DFT results

compound & system & functional & total spin population on the Fe atoms [electrons] & total spin population on the Ga atoms [electrons] & total spin population on the N atoms [electrons] & total spin population on the Sn atoms [electrons] \\
\hline
alpha-gallium nitride & complex formed by iron incorporated on the gallium sublattice and tin incorporated on the gallium sublattice, charge state 0, S = 2, approximately Cs symmetry & PBEsol on HSE06 geometries & 3.42 & 0.11 & 0.47 & 0.00 \\